Computed values

Calculations on valence-band holes in BiZnInS4 (Imma, No. 74) with r2SCAN with spin–orbit coupling (remark: The undoped crystal's own electrons and holes change the coefficient by 10 μV/K or more up to 10¹⁹ per cm³ at 900 K, and the second set's often at heavier doping and lower temperature too. Those values hang on the gap, and on giving electrons and holes the same relaxation time. r2SCAN usually makes a gap too narrow. HSE06 gives these bands a gap of 1.20 eV) yield a Seebeck coefficient at 600 K (doping 1e+18 per cm³) of 724 μV/K, a Seebeck coefficient at 600 K (doping 1e+19 per cm³) of 531 μV/K, a Seebeck coefficient at 600 K (doping 1e+20 per cm³) of 334 μV/K and a Seebeck coefficient at 600 K (doping 1e+21 per cm³) of 144 μV/K. Calculations on conduction-band electrons in Al4CON2 (I-42m, No. 121) with r2SCAN with spin–orbit coupling yield a Seebeck coefficient at 600 K (doping 1e+18 per cm³) of -469 μV/K, a Seebeck coefficient at 600 K (doping 1e+19 per cm³) of -274 μV/K and a Seebeck coefficient at 600 K (doping 1e+20 per cm³) of -108 μV/K. With r2SCAN with spin–orbit coupling, we obtain for conduction-band electrons in RbZn(HSeO3)2Cl (P2/c, No. 13) a Seebeck coefficient at 600 K (doping 1e+18 per cm³) of -638 μV/K, a Seebeck coefficient at 600 K (doping 1e+19 per cm³) of -440 μV/K, a Seebeck coefficient at 600 K (doping 1e+20 per cm³) of -249 μV/K and a Seebeck coefficient at 600 K (doping 1e+21 per cm³) of -110 μV/K. Calculations on holes in TaO2F (Imma) with r2SCAN with spin–orbit coupling yield a Seebeck coefficient at 600 K (doping 1e+18 per cm³) of 765 μV/K, a Seebeck coefficient at 600 K (doping 1e+19 per cm³) of 566 μV/K, a Seebeck coefficient at 600 K (doping 1e+20 per cm³) of 368 μV/K and a Seebeck coefficient at 600 K (doping 1e+21 per cm³) of 174 μV/K.